Computed values

| crystal | system | functional | remark | BE(Ir 4f7/2) relative to the Fermi edge with single-line experimental calibration [eV] | Ir 4f7/2 CLS relative to the substrate component [eV] |
|---|---|---|---|---|---|
| bare Ir(111) | surface Ir atom (bonded to H and 9 Ir; 0.1 Å above the adsorbate-free surface's top heavy atom) beside the adsorbed product of the step OH* → O* + H* (earlier: OH is adsorbed alone), coverage 0.98 per nm² | RPBE ΔSCF on r2SCAN+rVV10 geometries | the product may have lower forms | 60.49 | -0.32 |